r2SCAN meta-GGA gives IrPtZn2 (P4/mmm) a nearest neighbours (Ir–Zn) of 2.62 Å and a nearest neighbours (Pt–Zn) of 2.62 Å.
r2SCAN meta-GGA predicts that ScTi2Co2 (I4/mmm) has a unscreened plasma energy of free electrons of 3.43 eV, a least unscreened plasma energy over polarisations of 3.29 eV, a lowest plasmon of 13.02 eV, a sunlight absorbed by an opaque piece of 45 %, a daylight through a 10 nm film of 20 % and a width of hyperbolic range of 0.00 eV.
r2SCAN+rVV10 shifted to the HSE06 gap predicts that Pb3Po2I2 (C2/m) has a calculated onset above band gap of 0.13 eV and an onset of direct absorption at 10 per μm of 1.85 eV.
r2SCAN meta-GGA predicts that SrCoNiSi2 (I-4m2) has a volume of 16.7 Å³ per atom.